Formula	Space group	Case	Theory	Remark	Result
HfO$_{2}$ (Pca2₁)	-	epitaxially strained to the (111) plane of the polar phase at +3% biaxial strain, in its own lowest-energy orientation	r2SCAN+rVV10	not checked against measurements	energy relative to the polar Pca21 film 0.0 meV per formula unit
transition state 1 in the aqueous-phase Si–O scission of the SiO$_{2}$ model cluster Si(OSiH$_{3}$)$_{2}$F-OSiH$_{3}$ by HCl	-	3 further explicit waters, etchant at 1 mol/L, its parts already together, associative path; at this point: Si-Cl forms	B3LYP-D4/C-PCM	-	Si-O distance (bond to the leaving group) 1.652 Å; magnitude of the imaginary frequency 108 cm-1; Si-Cl distance (forming bond) 2.511 Å; angle between the forming bond and the bond to the leaving group 85 degrees
cleavage of the Cr(CO)$_{5}$–CO bond in gas-phase Cr(CO)$_{6}$	-	-	PBE0-D3(BJ)//ωB97X-D3(BJ)	not checked against measurements	bond dissociation energy at 0 K 1.88 eV
BCl$_{3}$ on C-type (bixbyite) Y$_{2}$O$_{3}$(111) after fluorination to 3.1 bridging F per square nanometre	-	coverage 0.52 × 10¹⁴ cm⁻², molecular state	r2SCAN+rVV10	-	deformation energy of the surface 0.78 eV; deformation energy of the adsorbate 2.37 eV; interaction energy of the deformed adsorbate and surface -6.21 eV; nonlocal dispersion term of the adsorption energy -0.38 eV; zero-point energy change on adsorption 0.03 eV; highest harmonic wavenumber of the adsorbate 1105 cm-1
Rh(C2H4)2Cp adsorbed on Al/Rh-terminated RhAl(110)	-	-	detailed balance with unit sticking on r2SCAN+rVV10//rev-vdW-DF2	the same calculation in rev-vdW-DF2 missed its lab check on binding energies	log10 of the desorption rate constant in s⁻¹ (200 °C) 7.8; log10 of the desorption rate constant in s⁻¹ (300 °C) 9.4; log10 of the desorption rate constant in s⁻¹ (400 °C) 10.4
β-Si3N4(0001) with 6.0 OH and 6.0 NH per nm²	-	dichlorobis(cyclopentadienyl)hafnium adsorbed, 1.50 nm² cell, gas at 10 Pa	transition-state theory on HSE06-D3(BJ)//r2SCAN+rVV10	not checked against measurements; the slab has a lower form	log10 of the equilibrium fractional coverage by the intact molecule, ignoring reactions (250 °C) -6.2
(0001) surface of GaN, hydrogen-terminated away from the reaction site	-	reaction GaCl3(g) + NH2* → NH(GaCl2)* + HCl(g) (exchange with a surface group; the two bonds swap partners) at a surface Ga atom, 3/4 ML H, with an H-terminated Ga neighbour, 1.05 nm² supercell	transition-state theory on HSE06-D3(BJ)//r2SCAN+rVV10	not checked against measurements; the products lie above the transition state; the surface rearranged as it relaxed	log10 of the rate constant of crossing the barrier in s⁻¹ (from the adsorbed state, 700 °C) 4.7; log10 of the rate constant of crossing the barrier in s⁻¹ (from the adsorbed state, 900 °C) 6.2; log10 of the rate constant of crossing the barrier in s⁻¹ (from the adsorbed state, 1100 °C) 7.2
bixbyite In2O3	Ia-3	Cu on In's site, charge 0, spin 1, on the In site with 6 O at a mean 2.18 Å, about S6 symmetry, nucleus: Cu with 6 O at 2.05 to 2.06 Å, part of the defect and with the most spin	DFT-HSE06	-	net spin on the atom (in its Voronoi cell) 1.028 electrons; net s spin on the atom (in its PAW sphere) -0.008 electrons; net p spin on the atom (in its PAW sphere) -0.012 electrons; net d spin on the atom (in its PAW sphere) 1.065 electrons
the aqueous cleavage of the Si-O bond of Si(OCH3)2(CH2OC(O)(C(CH3)(=CH2)))-OCH3 by acid hydrolysis with H3O⁺	-	3 further explicit waters, etchant at 1 mol/L, associative path	PBE0-D3(BJ)/SMD//B3LYP-D4	this method missed its lab check; probably too high, as the hydronium must stay beside the bond	Gibbs energy barrier at 25 °C (largest rise from the reactants or any minimum reached first) 66.8 kJ/mol; log10 of the Eyring rate per bond in s⁻¹ (25 °C, 1 mol/L of etchant) 1.1
hydrogen-terminated Si(111) surface	-	reaction BCl3(g) + H* → BCl2* + HCl(g) (exchange with a surface group; the two bonds swap partners) at a surface Si atom, cell area 1.15 nm²	HSE06-D3(BJ)//r2SCAN+rVV10	not checked against measurements	activation barrier (from the adsorbed state) 1.56 eV; transition-state energy (relative to the separated reactants) 1.22 eV; reverse barrier (from the adsorbed products) 0.95 eV; overall barrier (largest rise from any state to a later one, desorption included) 1.56 eV
amorphous InGaZnO_x (In/Ga/Zn molar ratio 3/1/2)	-	In atom (bonded to 5 O and 1 H; to 5 O without the defect; 1.81 Å from the defect) at interstitial H (charge -1; as H on metal; nearest metals Zn at 1.8 Å, In at 1.8 Å, Ga at 2.3 Å, Zn at 2.6 Å and In at 3.5 Å)	DFT-r2SCAN	such values missed their lab check, which had only other elements; a learned potential made the glass; usually not the lowest form at this charge	quadrupole coupling C_Q of ¹¹⁵In -335 MHz; field-gradient asymmetry η 0.49
ZnTe (zinc telluride)	F$\bar{4}$3m, cubic	(111) nanotwin three interplanar spacings thick, two interfaces together, periodic repeat of 53 Å	DFT-r2SCAN	not checked against measurements; a shift away from the gap comes only from the repetition	calculated band gap narrowing -0.001 eV; valence band edge relative to the perfect crystal's 0.008 eV; conduction band edge relative to the perfect crystal's 0.008 eV
the aqueous equilibrium [Ga(H2O)6]³⁺ + C4H5NO4²⁻ ⇌ [Ga(C4H5NO4)(H2O)3]⁺ + 3 H2O	-	ligand, in any protonation state: L-aspartate	PBE0-D3(BJ)/SMD//B3LYP-D4 with 12 explicit outer waters	the same calculation in ωB97M-V/SMD missed its lab check; the method's mean absolute error on like measurements is 2.2 log units	log10 of the binding constant at 25 °C 17.1
the aqueous oxidation of the Ge-Si bond of GeHF2-SiH3 (a cluster model of SiGe) by peracetic acid	-	3 further explicit waters, etchant at 1 mol/L, an alternative to the lowest path found, multistep oxidation	LC-ωPBE-D3(BJ)/SMD//B3LYP-D4	this method missed its lab check; ωB97M-V's barriers for Ge and SiGe are far above those from measured etch rates	Gibbs energy barrier at 25 °C (largest rise from the reactants or any minimum reached first) 103.9 kJ/mol
symmetric tilt grain boundary in hcp Ru with tilt axis [1$\bar{1}$00] and grain boundary plane (33$\bar{6}$1)	-	-	r2SCAN + Landauer transport	this method missed its lab check	specific resistance 0.338 fΩ m²; mean electron reflection probability 33.6 %; Landauer conductance per area 0.9920 ×10¹⁵ S/m²
Mo	Im$\bar{3}$m, cubic	1/2⟨111⟩ screw dislocation with an C interstitial, Burgers vector b = 1/2⟨111⟩, ξ = ⟨111⟩, linear defect density of 1 per 8.1 Å	RPBE on PBEsol geometries	the same calculation in r2SCAN missed its lab check in other metals	binding energy to the dislocation (positive if they attract) 1.26 eV
clean surface of InGaZnO$_{4}$ in the amorphous phase	-	surface Zn atom (bonded to 3 O, and to N of the adsorbate; 1.6 Å below the adsorbate-free surface's top heavy atom) beside reacted trisilylamine (split into H8NSi3 (on O and Zn) and H (on Ga)), at a coverage of 0.86/nm²	r2SCAN ΔSCF on r2SCAN+rVV10 geometries	its lab check passed, but had no case like this; one small patch, and a learned potential made the glass; other products may be lower	core-level Zn 2p3/2 binding-energy shift (relative to the substrate's own line) 0.31 eV; initial-state part of the Zn 2p3/2 shift (relative to the substrate's own line) 0.29 eV; final-state (screening) part of the Zn 2p3/2 shift (relative to the substrate's own line) 0.02 eV
the gas-phase ion-pair formation e⁻ + MoCp(OH)2 → MoCp(OH)⁺ + OH⁻ + e⁻	-	-	B2GP-PLYP-D3(BJ)//ωB97X-D3(BJ)	not checked against measurements; a ground state's spin is unsure	thermochemical threshold energy at 0 K 8.05 eV
hydroxylated m-ZrO$_{2}$($\bar{1}$11), bridging OH coverage 4.5 nm⁻²	-	(cyclopentadienyl)tris(dimethylamido)hafnium adsorbed, surface cell area 1.33 nm²	rev-vdW-DF2//r2SCAN+rVV10	not checked against measurements; a lower, reacted state exists; includes a rearrangement of the surface	molecular adsorption energy (negative if bound) -0.89 eV
polar orthorhombic (Pca21) HfO$_{2}$ with Sb on 18.8% of the cation sites and compensating vacancies on 4.69% of the O sites	-	cell and ions relaxed to zero stress, single Hf$_{26}$Sb$_{6}$O$_{61}$ SQS cell, single-domain state, 1 along the long axis, 3 along P measured from the fluorite phase	DFT-PBEsol	not checked against measurements	elastic constant C11 269 GPa; elastic constant C22 288 GPa; elastic constant C33 300 GPa; elastic constant C23 101 GPa; elastic constant C13 76 GPa; elastic constant C12 98 GPa
gas-phase reaction Zr(NEt2)4 → Zr(NHEt)(NEt2)3 + C2H4	-	-	ωB97M(2)//PBE0-D3(BJ)	not checked against measurements	activation enthalpy at 298 K (one step) 262.1 kJ/mol
reactant complex of the gas-phase oxygen transfer RhCl(CO)2 + N2O → RhOCl(CO)2 + N2	-	multiplicity = 1	PW6B95-D3(BJ)//ωB97X-D3(BJ)	not checked against measurements	enthalpy at 298 K relative to the separated reactants -58.2 kJ/mol
Si2N2O	Cmc21	Sn on Si's site, charge -1, spin 1/2, about C1 symmetry, nucleus: Si with 1 O at 1.61 Å and 3 N at 1.66 to 1.75 Å, 3.07 Å from the atom with the most spin	DFT-HSE06	this charge is never the stable one; the isotropic part lacks core polarization	isotropic ²⁹Si hyperfine coupling a 5.59 MHz; axial ²⁹Si hyperfine coupling b (A∥ = a + 2b) -1.41 MHz
SiO$_{2}$(101) surface in the α-cristobalite phase with a silanol number of 4.9 OH/nm² (single silanols)	-	etch step (*O)3GeF + H2O(g) → (*O)2GeF(OH) + *OH (H2O breaking the Ge-O back bond; Ge in place of the reacting Si atom), cell area 1.63 nm²	RPBE//r2SCAN+rVV10	r2SCAN+rVV10 missed its lab check on barriers; a higher saddle may lie on the way	activation barrier (from the adsorbed state) 1.48 eV; transition-state energy (relative to the separated reactants) 1.13 eV; reverse barrier 0.81 eV